Calculated properties

HSE06+D3(BJ) gives ordered W0.4Mo0.6S1.8Se0.2 in Cm (remark: doubtful: it includes the strain energy of another functional's geometry) an E_form of -1.00 eV/atom.

rVV10 predicts that a 2D form of ZrV2SnSe8 in C2 (1-layer-thick film) has an E_form of -0.55 eV/atom.